In4TeSe3 (space group R-3m)
functional: the study of doping limits (r2SCAN+rVV10, against HSE06's band edges)
p-type doping limit above the valence-band top: -0.35 eV